First-principles data

Compound, Space group, Case, Theory, Remark, Result
Ga1 N2 Y1, "R-3m, #166", on the lattice of YInN2, HSE06@PBE, -, theoretical band gap 1.94 eV
OsSb2, Pnnm, +2% uniaxial strain along [100], LDA, doubtful: the gap is so narrow that the bands may be inverted, electron effective mass 0.60 electron masses
Ni1 Ru2, "C2/m, #12", -, PBEsol, -, density of states within about 0.2 eV of the Fermi level 1.194 states/eV per atom
2H-Au, -, -, PBE, -, density of states within about 0.2 eV of the Fermi level 0.306 states/eV per atom; mean Fermi velocity 12.81 10⁵ m/s